Computed values

## Sb2Ge3O9 [P63/m]
rev-vdW-DF2 results
electron band mass: 1.01 mₑ

## WMoS2Se2 [No. 6]
GLLB-SC results
remark: doubtful
electron band mass: 0.63 mₑ

## PbSnO2 [P4mm], sheet, 2 layers
rev-vdW-DF2 results
electron band mass: 0.53 mₑ

## LiBaGaP2 [No. 119]
PBE results
electron band mass: 0.30 mₑ

## cubic spinel zinc indate
LDA results
electron band mass: 0.19 mₑ

## Sr2BiNbO6 [No. 87]
PBEsol results
electron band mass: 0.57 mₑ

## HZO [No. 88]
PBE results
electron band mass: 0.86 mₑ

## NaLi5MnCl8 [No. 71]
PBE results
remark: doubtful
electron band mass: 5.72 mₑ

## HfTiBr8 [No. 3]
PBE+D3(BJ) results
remark: doubtful
electron band mass: 3.36 mₑ

## Al2TaNbO8 [No. 3]
PBE results
electron band mass: 1.88 mₑ

## Tl2O [R-3m]
PBEsol+D3(BJ) results
remark: doubtful: the gap is so narrow that the bands may be inverted
electron band mass: 0.13 mₑ

## Sb2Se2S [No. 62]
PBE+D3(BJ) results
remark: doubtful
electron band mass: 0.34 mₑ

## SnWO5 [Pm]
PBEsol results
electron band mass: 0.80 mₑ

## LiBiSeTe [No. 31]
PBEsol results
electron band mass: 0.29 mₑ

## Al4AsP2Sb [No. 8]
PBE results
remark: doubtful
electron band mass: 0.34 mₑ

## HfSSe [No. 12], ultrathin sheet, 2L
r2SCAN+D3(BJ) results
electron band mass: 0.51 mₑ

## SnSSe [No. 8], ultrathin sheet, 2L
PBE+D3(BJ) results
remark: doubtful
electron band mass: 0.34 mₑ

## In3GaSe3S [No. 8], ultrathin sheet, number of layers: 1
rev-vdW-DF2 results
electron band mass: 0.20 mₑ

## NbSeSBr2 [No. 2]
PBE+D3(BJ) results
remark: doubtful
electron band mass: 1.92 mₑ

## MoSeTe [No. 160], ultrathin sheet, 2L
LDA results
electron band mass: 0.62 mₑ

## La2ScAlO6 [No. 148]
LDA results
remark: doubtful
electron band mass: 2.36 mₑ

## AlIn3BP5 [Cm]
PBE results
electron band mass: 0.32 mₑ

## SnGeS2Se2 [Pm]
r2SCAN results
electron band mass: 0.42 mₑ

## BaSrZrTiO6 [No. 25]
vdW-DF-C09 results
electron band mass: 0.58 mₑ

## Cs2CoNiCl6 [No. 164]
optB88-vdW results
electron band mass: 6.83 mₑ

## Zn3CdSe4O12 [P-1]
PBE+D3 results
electron band mass: 0.66 mₑ

## Hf3S5Te [R3], sheet, 2 layers
PBE+D3(BJ) results
electron band mass: 0.40 mₑ

## HgZrS3 [R-3c]
PBEsol results
electron band mass: 0.33 mₑ

## MgGa2SnN4 [No. 6]
PBE+D3 results
remark: doubtful: the cell isn't fully relaxed
electron band mass: 0.12 mₑ

## Sc3In2N5 [No. 166]
LDA results
electron band mass: 0.60 mₑ

## ScInAlN3 [No. 156]
PBEsol results
electron band mass: 0.53 mₑ

## WMoTe4 [No. 12], ultrathin sheet, 3L
PBE+D3(BJ) results
remark: doubtful
electron band mass: 0.48 mₑ